Computed values

Calculations on Ir₈Li₃ZnGe₄ (I4/mmm, #139) with r2SCAN+SOC yield a density of states within about 0.4 eV of the Fermi level of 0.228 states/eV per atom.